- ruthenium metal (P63/mmc, hexagonal), Sn impurity on the (0001) surface, A step (close-packed, square microfacet) of the unreconstructed stepped (01-19) surface, 10.5 Å mean terrace width, A/B steps alternating, 1 Sn every 8.1 Å along the step, referenced to substitutional Sn on a mid-terrace Ru site in the top layer: r²SCAN+rVV10 on rescaled PBEsol geometries (remark: not checked against measurements) site energy (in place of a step-edge Ru atom) -0.35 eV, site energy (in place of a top-layer Ru atom at the step's foot) 0.80 eV, site energy (attached to the step as an adatom, with the extra Ru atom at the bulk's energy) -0.32 eV, site energy (as an adatom on the terrace, with the extra Ru atom at the bulk's energy) 0.78 eV
- a-Al2O3 with an OH site density of 7.2 sites/nm², reaction [C2H3O2]* + MoOF4 → F* + [C2H3O2]MoOF3* at a full inhibitor layer of acetic acid (bound by AcOH + OH* → C2H3O2* + H2O; 5.4 per nm²), less one molecule per cell,, simulation cell cross-section 1.11 nm²: r²SCAN+rVV10 (remark: an unconfirmed saddle; one patch of a glass that a learned potential made; the reference layer relaxed to a lower form; the slab has a lower form) reacting Mo-O distance at the transition state 2.55 Å, reacting F-Al distance at the transition state 2.63 Å, reacting Mo-F distance at the transition state 1.87 Å, reacting O-Al distance at the transition state 1.99 Å
- clean (110) surface of tungsten, reaction Mo(NtBu)2(NMe2)2 → Mo(NtBu)2(NMe2)* + NMe2* (Mo(NtBu)2(NMe2)2 = bis(tert-butylimido)bis(dimethylamido)molybdenum) at a full inhibitor layer of acetic acid (bound by AcOH → C2H3O2* + ½ H2; 7.4 per nm²), less one molecule per cell,, supercell area 1.48 nm², p_gas = 10 Pa: transition-state theory on r²SCAN+rVV10 (remark: not checked against measurements; from a constrained structure, not a true saddle; the inhibitors move aside, over an unknown barrier; with estimated vibrations) Arrhenius activation energy of the reaction from the adsorbed state (250 °C) 4.35 eV, log10 of the prefactor of the reaction from the adsorbed state in s⁻¹ (250 °C) 9.3, log10 of the rate constant of the reaction from the adsorbed state in s⁻¹ (250 °C) -32.7, log10 of the reaction probability per collision (250 °C) -47.6
- otherwise clean Si(001)-2×1, band of the bend of SiH bonded to three Si (2 modes per cell) at the reacting site before the step Cl* + H* → HCl(g) (at the two atoms of one dimer (Si-Cl and Si-H)), 2.4 nm² cell: DFT (PBEsol) harmonic wavenumber (intensity-weighted mean) 586 cm-1
- SiO2 on the polar planes of SiC (4H polytype, model 3), Si atom (bonded to 3 O at 1.66 to 1.76 Å and 2 C at 2.02 to 2.12 Å; bonded to the added C; 1.2 Å into the amorphous SiO2 from the interface at the C face (000-1) of 4H-SiC) at interstitial C (charge 0; 0.4 Å into the amorphous SiO2 from the interface at the C face (000-1) of 4H-SiC) in a stack: PBEsol ΔSCF on HSE06 geometries (remark: atoms' shifts narrowly missed their lab check; one small model of the interface; a lower structure may be missing; the frozen core made Si's shifts 12% too large in test molecules) final-state (screening) part of the Si 2p shift (relative to the same atom without the defect) -0.30 eV
- amorphous 1:3:2 indium-gallium-zinc oxide, Ga atom (bonded to 4 O; 3.08 Å from the defect) at an O vacancy holding one H (charge -1; as H on metal; the missing O was bonded to 2 Ga and 1 Zn; nearest metals Zn at 1.9 Å, Ga at 2.0 Å, Ga at 2.7 Å, Ga at 3.2 Å and In at 3.4 Å): LAK on r²SCAN geometries (remark: such values missed their lab check; a learned potential made the glass; metals trap two of the electrons, and in HSE06 such forms are almost never as stable as charge +1) quadrupole coupling C_Q of ⁷¹Ga 28.5 MHz
- tungsten mononitride (Pm-3m, cubic), Zn-for-N substitution: PBEsol on r²SCAN geometries (remark: not checked against measurements) solution energy (against bulk Zn and N2) 3.42 eV
- zinc-blende GaAs (F-43m), interstitial C, charge 0, spin 1, about Cs symmetry, nucleus: As with 1 C at 1.84 Å and 2 Ga at 2.41 Å, 1.84 Å from the atom with the most spin: DD-PBE0 on HSE06 geometries quadrupole coupling eQVzz/h of ⁷⁵As 76.4 MHz, net spin on the atom (in its Voronoi cell) 0.607 electrons
- aqueous complex formation ([Zn(H2O)6]^2+ + H3SiO4^- = [Zn(H3SiO4)(H2O)5]^+ + H2O), ligand, in any protonation state: silicate: ωB97M-V/SMD//B3LYP-D4 with no outer waters (remark: this method missed its lab check; the method's mean absolute error on like measurements is 8.1 log units) log10 of the binding constant at 25 °C 9.4, standard Gibbs energy of reaction at 25 °C -53.5 kJ/mol
- the aqueous cleavage of the Si-N bond of Si(NH2)2(OH)-N(SiH3)2 (a cluster model of silicon nitride) by HF2⁻, 3 further explicit waters, etchant at 1 mol/L, associative path: B3LYP-D4/C-PCM (remark: this method missed its lab check; probably overstates the barrier, as another protonated group would leave first; ωB97M-V's Si-N barriers are far below those from measured etch rates) Gibbs energy rise at 25 °C (between the two points that set ωB97M-V's barrier) 58.9 kJ/mol
- gas-phase ion-pair formation e⁻ + Si(vinyl)F3 → Si(vinyl)F2⁺ + F⁻ + e⁻: ωB97M-V//ωB97X-D3(BJ) (remark: not checked against measurements) thermochemical threshold energy at 0 K 11.02 eV
- an isolated pair of neutral Sc and Xe atoms, lowest electronic state found, relative to the separate atoms: scalar-relativistic Hartree-Fock (remark: not checked against measurements) interaction energy (0.25 Å apart) 11484.8 eV, interaction energy (0.3 Å apart) 7401.5 eV, interaction energy (0.35 Å apart) 5006.6 eV, interaction energy (0.4 Å apart) 3531.0 eV, interaction energy (0.45 Å apart) 2577.8 eV, interaction energy (0.5 Å apart) 1921.5 eV
- gold (Fm-3m, cubic), fully relaxed (001)[110] shear deformation: r2SCAN meta-GGA (remark: past the first instability in r2SCAN) shortest Au-Au distance (among the unstrained crystal's neighbours, at the highest stress) 2.84 Å, longest Au-Au distance (among the unstrained crystal's neighbours, at the highest stress) 3.12 Å
- amorphous-phase Ga2O3, O atom (bonded to 3 Ga; 2.39 Å from the defect) at an O vacancy holding one H (charge -1; as H on metal; the missing O was bonded to 3 Ga; nearest metals Ga at 1.1 Å, Ga at 1.6 Å, Ga at 2.5 Å, Ga at 3.1 Å and Ga at 3.4 Å): r2SCAN meta-GGA (remark: such values missed their lab check; a learned potential made the glass; metals trap two of the electrons, and in HSE06 such forms are almost never as stable as charge +1) quadrupole coupling C_Q of ¹⁷O 6.63 MHz, field-gradient asymmetry η 0.22
- amorphous 2:2:1 indium-gallium-zinc oxide, O atom (bonded to 2 In and 1 Ga; 1.66 Å from the defect) at interstitial H (charge -1; as a hydroxyl; nearest metals Ga at 2.4 Å, In at 2.6 Å, In at 2.6 Å, In at 2.6 Å and In at 2.9 Å): r2SCAN meta-GGA (remark: such values missed their lab check; a learned potential made the glass; it may ionize in a larger cell; metals trap two of the electrons, and in HSE06 such forms are almost never as stable as charge +1) quadrupole coupling C_Q of ¹⁷O 4.24 MHz, field-gradient asymmetry η 0.76
- pristine iridium (111) substrate, Cl atom (in Cl4Ta; bonded to Ta, and to Ir of the surface; one of 3 alike) of the adsorbed product of the step TaCl5 → TaCl4* + Cl*, θ = 0.98 nm⁻²: PBEsol ΔSCF on r²SCAN+rVV10 geometries (remark: its lab check passed, but had no case like this; the product may have lower forms) core-level Cl 2p3/2 binding energy (from the Fermi level, calibrated to one measured line) 198.74 eV
- a-InGaZnO4 at a low density of 5.53 g/cm³, Ga atom (bonded to 5 O; to 4 O without the defect; 2.77 Å from the defect) at an O vacancy (charge +2; the missing O was bonded to 2 Ga and 3 Zn; nearest metals Zn at 2.1 Å, Ga at 2.2 Å, Zn at 2.4 Å, Zn at 2.4 Å and Ga at 2.8 Å): r2SCAN meta-GGA (remark: not checked against measurements; a learned potential made the glass; includes a lasting rearrangement of the glass; without the cell's charged background, about 0.2 eV higher per unit of positive charge; with the core hole its sign may differ) initial-state Ga 1s binding-energy shift (relative to its element's mean in the defect-free film) 0.44 eV, initial-state Ga 1s binding-energy shift (relative to the same atom without the defect) -0.03 eV
- reaction Mo((CH3)3CNH)(NH3)* → Mo((CH3)3CNH2)(NH2)* on Mo/N-terminated β-Mo2N(001): harmonic transition-state theory on RPBE//rev-vdW-DF2 (remark: the program warned about an electronic state; further bonds break past the saddle) log10 of the forward rate constant in s⁻¹ (200 °C) 1.2, log10 of the forward rate constant in s⁻¹ (300 °C) 3.2, log10 of the forward rate constant in s⁻¹ (400 °C) 4.6, log10 of the backward rate constant in s⁻¹ (300 °C) 0.0
- amorphous Al2O3 on bixbyite In2O3(001), In atom (bonded to 6 O at 2.13 to 2.22 Å; 6.2 Å into the bixbyite In2O3 from the interface) in a stack: PBEsol ΔSCF on HSE06 geometries (remark: atoms' shifts narrowly missed their lab check; one small model of the interface) core-level In 3d binding-energy shift (relative to the mean line inside the bixbyite In2O3) 0.00 eV, initial-state part of the In 3d shift (relative to the mean line inside the bixbyite In2O3) 0.00 eV, final-state (screening) part of the In 3d shift (relative to the mean line inside the bixbyite In2O3) 0.00 eV
- amorphous SiO2 with 4.1 OH per nm², band of the antisymmetric Si-O stretch of O bonded to C and Si (mixed with the skeletal bend at Si bonded to C and three O; one mode per cell) at the reacting site after the step O-H* + SiPh(OMe)3 → O-SiPh(OMe)2* + MeOH, 1.5 nm² cell: rev-vdW-DF2 (remark: one small patch, and a learned potential made the glass; the product may have lower forms) mean length of the stretching bonds 1.644 Å
- atomic H adsorbed on Si-terminated tetragonal MoSi2(112) precovered with 12.1 Si per nm², 1.24 nm² cell: rev-vdW-DF2 (remark: the surface itself rearranges; the layer rearranges into a lower form than its reference) shortest bond from adsorbate H to surface Si 1.50 Å
- isolated neutral N–Ar atom pair, most stable electronic state found, E = 0 for the dissociated atoms: scalar-relativistic r²SCAN (remark: not checked against measurements) interaction energy (1.4 Å apart) 5.086 eV, interaction energy (1.5 Å apart) 4.014 eV, interaction energy (1.6 Å apart) 3.393 eV, interaction energy (1.8 Å apart) 2.854 eV, interaction energy (2 Å apart) 1.520 eV, interaction energy (2.2 Å apart) 0.773 eV
- O on Se's site beside a vacancy of Se in the same plane in free-standing monolayer 2H-MoSe2: HSE06 hybrid DFT (remark: may be a broken-symmetry spin state; such sites, shapes and spins missed their lab check) net spin moment (charge -1) 1 μB
- hydroxylated monoclinic HfO2(001) (bridging OH density 7.6 nm⁻²), band of the bend of OH bonded to two Hf (the 3rd highest in wavenumber of 3 such; 2 modes per cell) at the reacting site before the step O-H* + SiMe3(NMe2) → O-SiMe3* + HNMe2, supercell cross-section 1.1 nm²: DFT (PBEsol) (remark: not checked against measurements; less sure, as it couples to atoms that were held; rough, from few k-points) infrared intensity (per cell, summed over both in-plane directions) 240 km/mol